Computed values

Calculations on K2Mg(CO3)2 (space group R-3m) with HSE06 yield a calculated E$_g$ of 6.18 eV.
Calculations on Mn$_3$Fe$_3$SiAs$_2$ (space group P-62m) with r2SCAN yield a calculated density of 7.46 g/cc, a cohesive energy (E$_{coh}$) of 4.08 eV atom⁻¹ and an electronic DOS g(E$_F$) of 0.32 per eV per atom.
With r2SCAN+D4, we obtain for BiSiTe$_3$ (space group R-3) a calculated density of 6.05 g/cc and an E$_{compound}$ − E$_{competing}$ phases of -52 meV/atom.
With r2SCAN+rVV10, we obtain for Th2CCl2 (space group P-3m1) an E$_{form}$ of -1.67 eV atom⁻¹.
Calculations on ThMnSi$_3$ (space group I4mm) with r2SCAN yield a calculated density of 7.17 g/cc, an E$_{compound}$ − E$_{competing}$ phases of 60 meV/atom, a cohesive energy (E$_{coh}$) of 5.08 eV atom⁻¹ and an electronic DOS g(E$_F$) of 0.35 per eV per atom.
With a learned potential, on a structure that the potential relaxed and DFT didn't, we obtain for LaB$_2$N$_3$ (space group I-42d) a volume of the MLFF-optimized structure without DFT optimization of 11.25 A^3/atom, a MLIP formation energy (MLIP-relaxed structure, no DFT relaxation) of -1.201 eV atom⁻¹ and a ΔE$_{MLIP}$ vs. competing phases (MLIP-relaxed, not DFT-relaxed) of 234 meV/atom.
In experiments on BaMgGe (P4/nmm), the density is 4.56 g/cm³ (anti-PbFCl type, from cell volume, X-ray). With PBE, we obtain for BaMgGe (space group P4/nmm) a calculated density of 4.45 g/cc, an E$_{compound}$ − E$_{competing}$ phases of -107 meV/atom, a cohesive energy (E$_{coh}$) of 2.92 eV atom⁻¹ and an electronic DOS g(E$_F$) of 0.10 per eV per atom.
With r2SCAN, we obtain for CsSbXeCl$_6$ (space group F-43m) a calculated density of 2.43 g/cc, an E$_{compound}$ − E$_{competing}$ phases of 84 meV/atom and a cohesive energy (E$_{coh}$) of 2.32 eV atom⁻¹.